We ran DFT (PBEsol) on ZnSiN2 (I-42d) (+2.4% biaxial strain in the (001) plane, other dimensions held) (remark: without LO-TO splitting) and found that its maximum zone-center phonon frequency (no LO-TO splitting) is 833 cm^-1.